According to r²SCAN ΔSCF on r²SCAN+rVV10 geometries, a Ti atom (bonded to 4 N, and to 2 Si of the surface) of intact adsorbed Ti(NMe2)4 on clean C54 TiSi2(001) surface (coverage 0.64 per nm²) (remark: its lab check passed, but had no case like this; the thin slab distorts; the surface is metastable, as it has a lower form; partly dissociated, with a bond stretched by over 18%; its calibration, in a metal, may not carry over; less sure for a transition metal in a compound) has a binding energy of the Ti 2p3/2 photoemission line (zero at the Fermi level, calibrated using one measured line) of 455.06 eV.
At the HSE06 ΔSCF on r²SCAN+rVV10 geometries level, a surface Ti atom (bonded to 5 O, and to N of the adsorbate; 0.7 Å below the adsorbate-free surface's top heavy atom) beside the adsorbed product of the step Hf(NMe2)3* → Hf(NMe2)2* + NMe2* (earlier: Hf(NMe2)4 dissociates at its bond to NMe2) on bare TiO2 anatase (101) surface (coverage 0.86 per nm²) (remark: its lab check passed, but had no case like this; its calibration, in a metal, may not carry over; the product may have lower forms; less sure, as electrons probably drifted into a level that the hole pulls down; less sure for a transition metal in a compound) shows a binding energy Eb of the titanium 2p3/2 level with respect to the vacuum level of the surface without adsorbates (calibrated to one measured line) of 463.12 eV.
At the r²SCAN ΔSCF on r²SCAN+rVV10 geometries level, a surface Ti atom (bonded to 5 N, and to Si of the adsorbate; level with the adsorbate-free surface's top heavy atom) beside the adsorbed product of the step SiH2I2 → SiH2I* + I* on bare TiN(100) surface (coverage 0.86 per nm²) (remark: its lab check passed, but had no case like this; the program warned about the relaxation's electronic state; its calibration, in a metal, may not carry over; the product may have lower forms) shows a binding energy of the Ti 2p3/2 photoemission line (zero at the Fermi level, calibrated using one measured line) of 454.85 eV.